| Formula | Space group | Case | Theory | Remark | Result |
|---|---|---|---|---|---|
| Ti2CSb | P63/mmc | (11-20) surface, 8.0 Å film | DFT (LDA) | - | work function 4.3 eV |
| cesium aluminum selenide CsAlSe2 | C2/c | (001) surface, 16.6 Å thin film | DFT-r2SCAN | - | surface formation energy 0.5 J/m² |
| Sr4PbS5 | I4/m | (110) surface, 6.7 Å film | DFT-PBEsol | - | IP 4.1 eV |
| iron cobalt nickel boride Fe4Co3NiB4 | Amm2 | - | r2SCAN+rVV10 | - | N(E) within ~0.4 eV of EF 0.541 states/eV per atom; spin polarisation near the Fermi level -52.57 %; maximum site-projected spin moment 2.575 μB |
| Ti4InGeN2 | P-6m2 | - | DFT-HSE06 | - | computed bandgap energy 0.0 eV |
| lithium tin bismuth telluride LiSn3BiTe5 | - | (11-20)-cut slab, ca. 9 Å thick, in the ordered crystal's own setting, outermost Sn sites occupied by Pb | PBEsol+D3(BJ) | - | computed minimum direct band gap 0.569 eV |
| intermetallic MoNi2 | Cmcm | - | SevenNet-0 (machine-learned potential) | - | arithmetic mean of the Voigt and Reuss shear moduli 48.49 GPa; E_VRH 135.9 GPa; isotropic Poisson ratio (VRH) 0.402; longitudinal acoustic velocity (polycrystalline average) 5.571 km s⁻¹; transverse acoustic velocity vT in polycrystalline form 2.257 km s⁻¹; θD from elastic constants 328.7 K |
| intermetallic HfNb2Sn | P21/m | (100) surface, 8.5 Å thin film | r2SCAN+SOC | - | N(E) within ~0.2 eV of EF 0.845 states/eV per atom |
| intermetallic BaZn3Ga4 | P4/mmm | substitutional lead impurity at the gallium site, 1 of 16 replaced | BEEF-vdW | - | N(E) within ~0.4 eV of EF 0.369 states/eV per atom |
| molybdenum nickel silicide MoNiSi | Pnma | (100) surface, 11.9 Å thin film | r2SCAN+rVV10 | - | work function 4.9 eV |
| 15R-ZnS | R3m | Sb substituting for S (site 4 of 5), 20% Sb | DFT-PBEsol | - | lattice constant a 3.804 Å; lattice parameter c 49.12 Å; mean distance between the dopant and its 4 nearest neighbours 2.609 Å; relative change in mean atomic volume 6.637 % |
| DyNi2P2 | I4/mmm | - | DFT-HSE06 | - | total magnetic moment per atom 1.0 Bohr magnetons per atom |
| magnesium silver chloride MgAgCl3 | P21/m | neutral silver-site vacancy, supercell size: 40 atoms | BLYP | doubtful: the moment doesn't fit the electron count, so bands are partly filled on this k-mesh | net magnetic moment of the simulation cell (spin only) 0.614 μB; maximum site-projected spin moment 0.050 μB |
| strontium magnesium germanide SrMgGe | Pnma | (001) surface, 12.7 Å thin film | DFT-r2SCAN | doubtful: the gap is so narrow that the bands may be crossed or inverted | computed bandgap energy 0.1 eV |
| intermetallic Zr6SnBi2 | P-62m | (10-10) surface, 20.0 Å thin film | SOGGA | doubtful: it includes the strain energy of another functional's geometry | surface formation energy 1.5 J/m² |
| intermetallic IrRh3 | Pmmm | (110) surface, 6.6 Å thin film | DFT-PBEsol | - | work function 5.3 eV |
| barium strontium tin fluoride BaSrSn2F12 | R-3m | - | DFT-r2SCAN | - | electron band mass 0.61 m₀ |
| BaAg2SiSTe3 | P1 | - | DFT-PBEsol | - | lattice constant a 6.320 Å; lattice parameter b 6.696 Å; lattice parameter c 6.858 Å |
| Mo4SSe4Te3 | Cm | neutral molybdenum-on-selenium antisite (site 4 of 4), supercell size: 24 atoms | vdW-DF2 | - | net magnetic moment of the simulation cell (spin only) 2 μB; maximum site-projected spin moment 1.604 μB |
| potassium sodium gallium hydride KNa2GaH6 | Fm-3m | - | PBEsol+D3(BJ) | doubtful: the cell and its end members may not have kept one structure | mixing energy relative to K3GaH6 and Na3GaH6 in the Fm-3m structure 123.8 meV/atom |
| sodium gold cobalt oxide Na4AuCoO5 | Cmcm | neutral gold-site vacancy, supercell size: 44 atoms | DFT-r2SCAN | - | mean radial displacement of the defect's first coordination shell (positive outward) 0.201 Å; maximum host-atom displacement Δr_max 0.296 Å |
| NpSbSe | P4/nmm | - | PBEsol+SOC | - | N(E) within ~0.4 eV of EF 1.743 states/eV per atom; maximum site-projected spin moment 3.352 μB; magnitude of the largest atomic orbital magnetic moment 3.205 μB |
| Pd4Au4Bi | I4/mmm | (110) surface, 12.3 Å film | v2-sregTM | - | work function 5.1 eV |
| intermetallic La2Rh2Zn | C2/c | - | DFT-PBEsol | - | lowest zone-centre optic mode frequency (negative when imaginary) 66.27 cm⁻¹ |
| MgCd2SeTe2 | P3m1 | substitutional antimony impurity at the tellurium site (site 4 of 4), 1 of 12 replaced | r2SCAN+D3(BJ) | doubtful: the moment doesn't fit the electron count, so bands are partly filled on this k-mesh | computed largest energy gap near the Fermi level 0.689 eV; computed HOMO-LUMO energy gap ΔEHL 0.000 eV |
| intermetallic Fe3Co3PdNi9 | Pm | neutral nickel-site vacancy (site 4 of 9), supercell size: 32 atoms | DFT-r2SCAN | - | mean radial displacement of the defect's first coordination shell (positive outward) -0.015 Å; maximum host-atom displacement Δr_max 0.134 Å |
| hafnium cobalt silicide HfCoSi | I4/mmm | (100) surface, 3.7 Å thin film | DFT-HSE06 | - | N(E) within ~0.2 eV of EF 0.650 states/eV per atom |
| Mo4Se5Te3 | P1 | I substituting for Te (site 1 of 3), 1 in 6 | r2SCAN+D3(BJ) | - | computed largest energy gap near the Fermi level 0.550 eV; computed HOMO-LUMO energy gap ΔEHL 0.000 eV |
| iron chloride FeCl3 | P1 | substitutional manganese impurity at the iron site (site 1 of 2), 1 of 8 replaced | r2SCAN+D3(BJ) | - | net magnetic moment of the simulation cell (spin only) 1 μB; maximum site-projected spin moment 3.851 μB |
| intermetallic VMo2 | Cmcm | - | r2SCAN+D3(BJ) | - | N(E) within ~0.2 eV of EF 0.507 states/eV per atom |
| intermetallic Rh2Sn | Pnma | (001) surface, 4.0 Å thin film | SOGGA | - | work function 4.6 eV |
| intermetallic Pu2Pt | Pnma | (010) surface, 8.2 Å thin film | MACE-MPA-0 (machine-learned potential) | - | surface formation energy 1.0 J/m² |